Calculated properties

Formula, Space group, Case, Theory, Remark, Result
Ag2CdSiSe3Te, Cm, -1.5% biaxial strain in the (100) plane, DD-PBE0, -, theoretical direct band gap 1.124 eV
FrAgCu2Se2, C2/m, +2% biaxial strain in the (010) plane, r²SCAN, -, a 10.13 angstrom; lattice parameter b 5.271 angstrom; unit cell dimension c 7.429 angstrom; mass per unit volume 5.158 g/cm³; ⟨d_NN⟩ 2.567 angstrom; minimum first-shell distance around Se 2.279 angstrom
L12 PtPd3, -, -3% biaxial strain in the (001) plane, MS-B86bl, -, V/N 14.5 Å^3/atom
Ag3Pt4Zn, I4/mmm, -, GGA-PBEsol, -, V/N 15.3 Å^3/atom
MnNi5, P2/m, -, GGA-PBEsol, -, D(E) averaged from about 0.4 eV below to about 0.4 eV above E_F 1.301 states/eV per atom; DOS spin polarization near E_F -12.38 %; largest atomic spin magnetic moment 3.027 μ_B
Au2GeTe3, Cmc21, -, rVV10, "doubtful: the cells may differ in a second way, such as a distortion that only some of them made, so their differences needn't come from the stated change; without LO-TO splitting", highest optical phonon frequency at Γ 192 cm^-1
In4Au4BiSb3, P-43m, -, GGA-PBEsol, -, E_form -0.07 eV atom⁻¹
Cd2MgHg2ZnS6, Cm, -2% biaxial strain in the (001) plane, r²SCAN, without LO-TO splitting, highest optical phonon frequency at Γ 369 cm^-1
BeCdSn2Sb2As2, Fmm2, -, GGA-PBEsol, -, E_form -0.02 eV atom⁻¹
MgScIrRh, F-43m, -, GGA-PBEsol, -, C44 82.75 GPa; ν_VRH 0.299; longitudinal acoustic velocity (polycrystalline average) 5.085 km/s; polycrystalline transverse sound velocity 2.725 km/s; Θ_D (elastic) 364.0 K
Sr3S2Se, P-3m1, -, MS-B86bl, -, electron band mass 0.43 m₀
HfTa2N, P4/nmm, -, r²SCAN, -, E_form -0.91 eV atom⁻¹
BaCaMgTe3, Cmcm, +1.5% biaxial strain in the (100) plane, r²SCAN, -, "energy relative to the unstrained structure 2.133 meV atom⁻¹; average in-plane normal stress (+ tensile, − compressive) 0.632 GPa"
MgCu5, P-62m, -, DFT-LDA, -, V/N 11.9 Å^3/atom
Hg2MgZn3S6, Cm, -, DFT-LDA, -, electron band mass 0.09 m₀
K2NaInI4, P2/m, -0.75% uniaxial strain along [010], GGA-PBEsol, -, static dielectric constant 8.8